DFT results

Compound	System	Method	Intrinsic atomic orbital charge on Zr [e]	Intrinsic atomic orbital charge on the succinate ligand [e]	Mean intrinsic atomic orbital charge per water ligand [e]	Mean intrinsic atomic orbital charge per hydroxide ligand [e]	Intrinsic atomic orbital charge on the most positive H [e]
aqueous [Zr(C4H4O4)(OH)2(H2O)2]	distorted octahedral, singlet, ligand bound by 2 carboxyl O; ligand, in any protonation state: succinate	ωB97M-V/SMD//B3LYP-D4 with no outer waters	1.74	-1.25	0.17	-0.42	0.446